Simulation summary

With PBEsol, we obtain for Ca4 Ga1 Ni4 in C2/m, no. 12 a formation enthalpy of -0.25 eV per atom.

Calculations on B2 Fe2 Hf1 in I4/mmm, no. 139 ((001) plane strained biaxially by +0.75%) with MACE-MPA-0 (machine-learned potential) yield a V/N of 10.5 Å³/atom.

With MACE-MPA-0 (machine-learned potential), we obtain for Nb1 O8 Ru3 in C2/m, no. 12 (at a pressure of 5 GPa) a V/N of 11.1 Å³/atom.

Calculations on C4H7BrClNS2 in Cc, no. 9 with HSE06 yield a density ρ of 1.737 g/cm^3, an average nearest-neighbor distance of 1.364 Å, a length of lattice vector a of 15.56 Å, a lattice parameter b of 5.862 Å, a cell parameter along the c axis of 12.73 Å and a β (conventional cell) of 125.1 deg.

Calculations on C4H3Cl2NS in P21/c (at 3 GPa) with r2SCAN+D3(BJ) yield an effective mass of electrons of 1.39 m₀.

Calculations on Fe1 Ga1 In1 in Pmmm, no. 47 (moments aligned ferromagnetically) with PBEsol yield a V/N of 16.7 Å³/atom.

With MS0, we obtain for Bi1 In2 N1 in P4/nmm, no. 129 (with the lattice vectors of La2NBi) an electronic DOS in a window of about ±0.2 eV centered on the Fermi energy of 0.605 states/eV per atom.

With BEEF-vdW, we obtain for Ag5 Al4 Co1 in P4/mmm, no. 123 a V/N of 16.7 Å³/atom.

With SOGGA, we obtain for Co4 Pd1 Pt3 in Cm, no. 8 (under +0.75% shear between [100] and [010]) a magnetization M of 1.13 Bohr magnetons per atom.

With PET-OMat-S (machine-learned potential), we obtain for Al5 Ir1 Ti2 in C2/m, no. 12 (remark: without LO-TO splitting) a highest-frequency Γ mode without LO–TO splitting of 383 cm^-1.

With optB86b-vdW, we obtain for MnRuZnGa in F-43m (spins up-up-down-down) a magnetization M of 0.00 Bohr magnetons per atom.

Calculations on URuGa5 in P4/mmm with PBEsol (remark: not the ground state) yield a density ρ of 9.325 g/cm^3, an average nearest-neighbor distance of 2.639 Å, a length of lattice vector a of 4.286 Å, a cell parameter along the c axis of 6.668 Å and an average distance from the Ru site to its 8 nearest neighbors of 2.520 Å. Experimentally, it has c = 6.8 Å (HoGa5Co type).

Calculations on Fe1 Pt4 Zn1 in P4/mmm, no. 123 with PBEsol yield a V/N of 14.1 Å³/atom.

With PBEsol, we obtain for K2Au2TiSe4 in C222 (on the lattice of K2Ag2TiSe4) a reciprocal of the direction-averaged inverse hole effective mass of 0.537 m₀ and a median optical transition energy E_med of 3.672 eV.

With OFR2, we obtain for Au1 O1 S1 Y1 in Cmme, no. 67 ((001) plane strained biaxially by +2%) a reciprocal of the direction-averaged inverse hole effective mass of 0.362 m₀, a total energy per atom referenced to zero strain of 6.470 meV per atom and a ⟨σ∥⟩ (tension positive) of 2.976 GPa.

With SCAN, we obtain for Ag2 Ge1 O4 Pb1 in I222, no. 23 (at a pressure of 12 GPa) an effective mass of electrons of 0.70 m₀.

With BEEF-vdW, we obtain for Mo1 N2 Ta1 in Pmm2, no. 25 (Pmm2-ordered, unlike-pair fraction 33%) (remark: doubtful: it includes the strain energy of another functional's geometry) a formation enthalpy of -0.65 eV per atom.

Calculations on Co2 Fe1 Ga4 in I4/mmm, no. 139 (+2.4% (001) biaxial strain, out-of-plane dimension fixed) with PET-OMat-S (machine-learned potential) yield a total energy per atom referenced to zero strain of 14.89 meV per atom and a ⟨σ∥⟩ (tension positive) of 7.010 GPa.

With HSE12, we obtain for Cs1 N4 Rb1 V2 in F-43m, no. 216 (-3.6% (001) biaxial strain, out-of-plane dimension fixed) a calculated bandgap energy of 1.69 eV.

Calculations on ZrAg3S4 in P-43m with r²SCAN yield a length of lattice vector a of 6.097 Å, a density ρ of 3.979 g/cm^3 and an average nearest-neighbor distance of 2.476 Å.

With PBEsol+DMFT, we obtain for Al8 V1 in I4/mmm, no. 139 a calculated bandgap energy of 0.00 eV.

Calculations on Nb1 Ni7 in Fm-3m, no. 225 (with the lattice vectors of NbRh7) with TM yield a magnetization M of 0.28 Bohr magnetons per atom.

Calculations on EuMg2Ge2 in I4/mmm with LDA+U+SOC yield an electronic DOS in a window of about ±0.2 eV centered on the Fermi energy of 0.413 states/eV per atom, a largest single-site spin moment (m_max) of 6.717 μ_B and a largest single-atom μ_orb (magnitude) of 0.025 μ_B.

Calculations on Ir3Ni in P4/mmm with PET-OMat-S (machine-learned potential) yield a bulk modulus B0 of 294 GPa.